Computed values

Crystal; Space group; Theory; Lightness in the CIE L*a*b* color space; a* value; b* (CIELAB color); C* value in CIELAB color space
rhombohedral In2Zn2Ca2Sr; R-3m, No. 166; r2SCAN meta-GGA; 82; -1; 11; 11
LaRh4B; P6/mmm; r2SCAN meta-GGA; 83; -1; 1; 2
HfAsS; Immm; r2SCAN meta-GGA; 72; -2; 1; 3
tetragonal GaAu3Ba2Sb4; P-4m2, No. 115; r2SCAN+rVV10; 76; -2; 1; 2
tetragonal Pt2SrGe2; P4/nmm, No. 129; r2SCAN meta-GGA; 82; 1; 13; 13
hexagonal Zn3RhNi2Zr3; P-62m, No. 189; r2SCAN meta-GGA; 78; -4; -2; 5
rhombohedral ZnAgMgSr; R3m, No. 160; r2SCAN meta-GGA; 85; -5; 17; 17
Pd2ZnIn; P4/mmm; r2SCAN meta-GGA; 77; 15; 19; 24
rhombohedral Sc8Ge3PTe4; R-3m, No. 166; r2SCAN meta-GGA; 69; 5; 0.00; 5
hexagonal CuPdLa2Si2; P-6m2, No. 187; r2SCAN meta-GGA; 67; 17; 0.00; 17
orthorhombic Zr3GeB; Cmcm, No. 63; r2SCAN meta-GGA; 72; 4; 3; 5
Cs3Sn4Cl12; Im-3m; r2SCAN+rVV10; 43; -1; -16; 16